Within r2SCAN+rVV10, the reaction Ge-Ge + HCl → Ge-Cl + H-Ge of one molecule with one Ge-Ge bond in GeSe with an amorphous structure (at one 2.52 Å bond picked as typical, with the attacked Ge bonded to 4 Ge, and the leaving Ge to 2 Se and 2 Ge at angles of 85°, 114° and 120° to the bond) (remark: a learned potential made the glass) is found to have a ΔZPE of the pre-reaction complex (vs. free molecule + bare glass) of 0.05 eV.

The reaction La-O + H2 → La-H + H-O of one molecule with one La-O bond in amorphous La2Si2O7 (at one 2.36 Å bond picked for a low transition state and for a low product, with the attacked La bonded to 7 O, and the leaving O to 3 La at angles of 109° and 110° to the bond) was studied in r2SCAN+rVV10 (remark: a learned potential made the glass), where its ΔZPE of the pre-reaction complex (vs. free molecule + bare glass) equals 0.16 eV.

The reaction Si-O + H2S → Si-SH + H-O of one molecule with one Si-O bond in organosilicate glass (SiCOH) with one methyl group to each Si (modelled as Si22C22O33H66) (at one 1.62 Å bond picked as typical, with the attacked Si bonded to 3 O and 1 C, and the leaving O to 2 Si at an angle of 148° to the bond) was studied in r2SCAN+rVV10 (remark: the glass is a bond-switching model), where its ΔZPE of the pre-reaction complex (vs. free molecule + bare glass) equals 0.06 eV and its ΔZPE of reaction (vs. free molecule + bare glass) equals 0.13 eV.

The reaction Ta-O + CH3OH → Ta-OCH3 + H-O of one molecule with one Ta-O bond in Ta₂O₅ with an amorphous structure (breaking one 1.9 Å bond, chosen for its low saddle-point energy, between an attacked Ta with 6 O ligands and a leaving O linking 2 Ta at an angle of 130°) was studied in r2SCAN+rVV10 (remark: a learned potential made the glass; other bonds change too), where its ΔZPE of the pre-reaction complex (vs. free molecule + bare glass) equals 0.14 eV.

The reaction Si-N + CH3OH → Si-OCH3 + H-N of one molecule with one Si-N bond in Si₂N₂O with an amorphous structure (bond selected as typical, Si–N distance 1.72 Å, first shell of 4 N for the attacked Si and 3 Si for the leaving N, Si–N–Si angles involving the bond 118°, 128°) was studied in r2SCAN+rVV10 (remark: a learned potential made the glass), where its ΔZPE of the pre-reaction complex (vs. free molecule + bare glass) equals 0.21 eV.

The reaction Si-O + H2S → Si-SH + H-O of one molecule with one Si-O bond in organosilicate glass (SiCOH) with one methyl group to three Si (modelled as Si30C10O55H30) (at one 1.62 Å bond picked as typical, with the attacked Si bonded to 4 O, and the leaving O to 2 Si at an angle of 136° to the bond) was studied in r2SCAN+rVV10 (remark: the glass is a bond-switching model), where its ΔZPE of the pre-reaction complex (vs. free molecule + bare glass) equals 0.06 eV and its ΔZPE of reaction (vs. free molecule + bare glass) equals 0.15 eV.